DFT results

A sheet of LuInAsCl was studied in PBEsol (remark: doubtful), where its EA equals 3.3 eV.

A sheet of MoW2Te6 was studied in LDA+SOC, where its EA equals 3.9 eV.

A sheet of W2SeTe3 was studied in PBE (remark: doubtful), where its EA equals 3.5 eV.

Within HSE06@PBE, a sheet of HfSn2S5Se (-0.75% biaxial strain in its plane) (remark: doubtful) is found to have an EA of 5.3 eV.

Within LDA, a sheet of molybdenum disulfide (MoS2) (+1.2% biaxial strain in its plane) is found to have an EA of 4.4 eV.

Within r²SCAN, a sheet of vanadium(III) oxychloride (VOCl) is found to have an EA of 5.6 eV.

Within LAK, a sheet of MoSeTe (+0.5% biaxial strain in its plane) (remark: doubtful) is found to have an EA of 4.5 eV.

A sheet of WSeTe (+2.4% biaxial strain in its plane) was studied in rev-vdW-DF2 (remark: doubtful), where its EA equals 4.4 eV.

A sheet of SnSSe was studied in rSCAN (remark: doubtful), where its EA equals 5.4 eV.

A sheet of Ga4SeS3 (-0.8% uniaxial strain in its plane, at right angles to a shortest lattice vector) was studied in HSE06@PBE (remark: doubtful), where its EA equals 3.5 eV.

Within PBE, a sheet of GeInSbTe4 (remark: doubtful) is found to have an EA of 4.8 eV.

A sheet of molybdenum diselenide (MoSe2) was studied in PBE, where its EA equals 3.9 eV.

Within r²SCAN, a sheet of Sn2CO2 (+3% biaxial strain in its plane) is found to have an EA of 5.9 eV.

Within optB86b-vdW, a sheet of tungsten ditelluride (WTe2) (-1% biaxial strain in its plane) is found to have an EA of 3.6 eV.

A sheet of germanium disulfide (GeS2) (+3% uniaxial strain in its plane, at right angles to a shortest lattice vector) was studied in HSE06@PBE, where its EA equals 4.1 eV.

Within PBE+D3, a sheet of Bi2SSeTe (+1.5% biaxial strain in its plane) (remark: doubtful) is found to have an EA of 5.2 eV.

A sheet of zirconium nitride bromide (ZrNBr) (-2% biaxial strain in its plane) was studied in TPSS, where its EA equals 4.4 eV.

Within PBEsol, a sheet of Mg4I5Br3 is found to have an EA of 2.7 eV.

Within HSE06@PBE, a sheet of antimony telluride (Sb2Te3) (+4% uniaxial strain in its plane, at right angles to a shortest lattice vector) is found to have an EA of 3.8 eV.

A sheet of boron antimonide (BSb) was studied in HSE06@PBE, where its EA equals 4.0 eV.

A sheet of GeS (on the lattice of GeSe) was studied in PBEsol, where its EA equals 3.5 eV.

A sheet of Bi2Se3 was studied in PBEsol+D3(BJ), where its EA equals 5.0 eV.

A sheet of HfSSe (+0.8% biaxial strain in its plane) was studied in r²SCAN, where its EA equals 5.0 eV.

Within PBE, a sheet of BiScSeTe2 (remark: doubtful) is found to have an EA of 4.9 eV.